Calculated properties

We ran DFT (r2SCAN) on B$_{7}$NAs$_{6}$ (No. 146) and found that its softest optical mode frequency at q = 0 (negative if unstable) is 195.2 cm^-1, its mean high-frequency relative permittivity is 9.255, its directionally averaged long-wavelength refractive index is 3.042 and its birefringence n$_{∥}$ − n$_{⊥}$ relative to the optic axis is 0.012. When CuO (P42/mmc) (+3% biaxial strain in the (100) plane) is calculated with vdW-DF-cx, the softest optical mode frequency at q = 0 (negative if unstable) is 152.4 cm^-1.